SeTe5Zn6 (space group Pm), neutral vacant tellurium site (site 1 of 5), 24-atom cell
functional: r2SCAN0
computed largest energy gap near the Fermi level: 2.076 eV
computed E_gap (HOMO-LUMO): 2.076 eV

As2Ga4PSb (space group Amm2), neutral vacant gallium site (next to 2 As, 1 P and 1 Sb), 32-atom cell, from the pure elements
functional: DFT-HSE06
remark: doubtful: it includes the strain energy of another functional's geometry
defect formation energy: 3.21 eV

Cd3Hg2SeTe4 (space group Imm2), (1 0 0) facet, 9.1 Å film
functional: DFT-PBEsol
specific surface energy: 0.23 J/m^2

AlIr2TiY (space group I-4m2), (1 0 0) facet, 8.0 Å film
functional: DFT-HSE06
work function Φ: 3.70 eV

BaGa2O4 (space group Cc), Al substituting for Ga (site 1 of 2), 1 in 8
functional: SevenNet-0 (machine-learned potential)
substitutional energy: -2.78 eV

CuZn6Zr2 (space group P-3m1), (0001) facet, 11.0 Å film
functional: BEEF-vdW
computed energy band gap: 0.00 eV

Sn2PtS6 (space group C2/m), sheet, 1 layer
functional: GAM
electron affinity: 4.76 eV

Cr2Mn3V4 (space group P-3m1)
functional: DFT-PBEsol
single-crystal elastic constant C33: 369.6 GPa
single-crystal elastic constant C44: 143.0 GPa
Poisson's ratio (Voigt–Reuss–Hill average): 0.303
longitudinal sound velocity v_l (polycrystalline): 7.400 km/s
transverse sound velocity v_t of the polycrystalline aggregate: 3.934 km/s
elastic Debye temperature θ_D: 579.6 K

CsRhSe2 (space group R3m), neutral copper interstitial, 28-atom cell
functional: WC
remark: doubtful: the moment doesn't fit the electron count, so bands are partly filled on this k-mesh
net spin magnetisation per cell: 0.553 μB
largest local spin magnetic moment μ_spin: 0.063 μB

Au4CuGa2 (space group Pbam), (1 1 0) facet, 10.9 Å film
functional: HSEsol
remark: doubtful: it includes the strain energy of another functional's geometry
specific surface energy: 1.00 J/m^2

Ba2O6TaTi (space group Fm-3m), tantalum-site tungsten, 1 in 4
functional: r2SCAN+rVV10
density of states within about 0.4 eV of the Fermi energy: 0.240 states/eV per atom

BaH3In3Sn3Sr2 (space group R3)
functional: DFT-PBEsol
mean atomic volume: 24.3 Å³ per atom

CdCl4CuH8O4 (space group P-1), neutral vacant hydrogen site (site 3 of 4), 36-atom cell, from the pure elements
functional: SOGGA11
remark: doubtful: it includes the strain energy of another functional's geometry
defect formation energy: 1.94 eV

Na3Ba3AsSb2 (space group P-62m)
functional: PET-OMat-S (machine-learned potential)
remark: without LO-TO splitting
top zone-centre optical mode: 166 1/cm

Al3Ru2Zn (space group P4/mmm), zinc-site magnesium, 1 in 4
functional: rMS-RPBEl
density of states within about 0.4 eV of the Fermi energy: 0.312 states/eV per atom

BaTeO4 (space group P21/c), (001) surface, 13.5 Å film
functional: sX-LDA
E_vac − E_VBM: 6.71 eV

tetragonal palladium oxide (space group P42/mmc), oxygen-site nitrogen, 1 in 16
functional: DFT-r2SCAN
unit-cell parameter a: 3.042 Å
unit-cell edge length c: 5.380 Å
⟨d_NN⟩ (dopant site, 4-fold coordination): 1.966 Å
change in cell volume per atom: -0.509 %

MoRuV (space group P4/nmm)
functional: r2SCAN+D3(BJ)
mean atomic volume: 14.0 Å³ per atom

Fe3Ru3V2 (space group R3m), vanadium-site tungsten (14-fold site), 1 in 8
functional: DFT-r2SCAN
remark: doubtful
density of states within about 0.4 eV of the Fermi energy: 0.542 states/eV per atom
spin polarization near the Fermi level: -20.82 %
net spin magnetisation per cell: 37.88 μB
largest local spin magnetic moment μ_spin: 3.185 μB

AlCu2PtSc4 (space group R-3m)
functional: SG4
remark: doubtful: it includes the strain energy of another functional's geometry
ΔH_f: -0.56 eV per atom

SnSi7Ge8 (space group Amm2)
functional: DFT-PBEsol
computed largest energy gap near the Fermi level: 0.362 eV
computed E_gap (HOMO-LUMO): 0.362 eV

Zr3VTe8 (space group R-3m), sheet, 2 layers
functional: r2SCAN+D3(BJ)
density of states within about 0.2 eV of the Fermi energy: 0.423 states/eV per atom

CuMnZn6 (space group P4/mmm)
functional: r2SCAN+rVV10
density of states within about 0.4 eV of the Fermi energy: 0.282 states/eV per atom
spin polarization near the Fermi level: -30.28 %
largest local spin magnetic moment μ_spin: 3.697 μB

Ca6O8V (space group I4/mmm)
functional: DFT-PBEsol
remark: doubtful: the average over energy may be far from the value at the Fermi level itself, and can even change the other way
density of states within about 0.4 eV of the Fermi energy: 0.270 states/eV per atom

Br3KSr (space group R-3), neutral vacant strontium site, 30-atom cell
functional: DFT-HSE06
computed largest energy gap near the Fermi level: 3.152 eV
computed E_gap (HOMO-LUMO): 3.152 eV

GeHf3N2 (space group P63/mmc)
functional: DFT-r2SCAN
density of states within about 0.4 eV of the Fermi energy: 0.291 states/eV per atom

BaH4O3 (space group Pmc21), neutral vacant hydrogen site (site 3 of 3), 32-atom cell
functional: DFT-HSE06
computed largest energy gap near the Fermi level: 3.145 eV
computed E_gap (HOMO-LUMO): 3.145 eV
net spin magnetisation per cell: 1 μB
largest local spin magnetic moment μ_spin: 0.333 μB

Hf8C4N3 (space group C2/m), Ti substituting for Hf (next to 4 C and 1 N), 1 in 16
functional: BEEF-vdW
remark: doubtful: it includes the strain energy of another functional's geometry
substitutional energy: 0.27 eV

Ba3O9PbZr2 (space group P-3m1)
functional: MACE-MPA-0 (machine-learned potential)
single-crystal elastic constant C44: 76.04 GPa
Poisson's ratio (Voigt–Reuss–Hill average): 0.270
longitudinal sound velocity v_l (polycrystalline): 5.859 km/s
transverse sound velocity v_t of the polycrystalline aggregate: 3.287 km/s
elastic Debye temperature θ_D: 434.6 K

K2AgCoH6 (space group P-3m1)
functional: DFT-PBEsol
electron effective mass m*: 0.77 m0

Pt3SSe7Ti (space group Cm), neutral vacant selenium site (site 3 of 7), 24-atom cell
functional: r2SCAN+D3(BJ)
computed E_gap (HOMO-LUMO): 0.000 eV

Ga8TeSe5S2 (space group P1), Ge substituting for Ga (site 6 of 8), 1 in 16
functional: TASK
remark: doubtful: the moment doesn't fit the electron count, so bands are partly filled on this k-mesh
net spin magnetisation per cell: 0.556 μB
largest local spin magnetic moment μ_spin: 0.100 μB